DFT results

IrH(PF3)4(a) → Ir(PF3)4(a) + H(a) on the Ir(111) surface with a preadsorbed phosphorus density of 5.0 atoms/nm², A = 1.61 nm² by harmonic transition-state theory on optB88-vdW//rev-vdW-DF2 (remark: the same calculation in rev-vdW-DF2 missed its lab check on clean surfaces' barriers) => 200 °C forward rate constant, log10(k/s⁻¹) -0.6, 300 °C forward rate constant, log10(k/s⁻¹) 1.9, 400 °C forward rate constant, log10(k/s⁻¹) 3.7, log10 of the reverse rate coefficient in s⁻¹ per surface site at 300 °C, for unit coverages of the reacting species -0.9, log10 of the reactive sticking coefficient at 300 °C -9.8